First-principles data

Formula & Case & Theory & Remark & Oxygen-17 quadrupolar coupling C_Q [MHz] & η (EFG) \\
\hline
amorphous InGaZnO4 & O atom (bonded to 2 Ga and 1 Zn; to 1 In, 2 Ga and 1 Zn without the defect; 2.47 Å from the defect) at an O vacancy (charge +2; the missing O was bonded to 2 Ga and 1 Zn; nearest metals Ga at 2.3 Å, Zn at 2.4 Å, Ga at 2.4 Å, Ga at 3.1 Å and In at 3.5 Å) & r²SCAN & such values missed their lab check; a learned potential made the glass & 4.18 & 0.19 \\